Calculated properties

rutile (TiO2), cobalt dopant on a titanium site (Co_Ti), charge 0, spin 1/2, about C1 symmetry, nucleus: O with 1 Co at 1.85 Å and 2 Ti at 1.96 to 2.06 Å, 1.85 Å from the atom with the most spin / DD-PBE0 on HSE06 geometries (remark: a lower, rearranged state exists) / isotropic ¹⁷O hyperfine coupling a -2.73 MHz / axial ¹⁷O hyperfine coupling b (A∥ = a + 2b) -16.2 MHz / quadrupole coupling eQVzz/h of ¹⁷O -5.58 MHz / net spin on the atom (in its Voronoi cell) 0.066 electrons